crystal & system & functional & remark & ¹⁷O quadrupole coupling constant (C_Q) [MHz] \\
\hline
amorphous InGaZnO4 of low density (5.53 g/cm³) & O atom (bonded to 1 Ga and 2 Zn at 1.80 to 1.95 Å), defect-free, quenched sample 5 & r2SCAN with semicore states & such values missed their lab check; a learned potential made the glass & 5.11 \\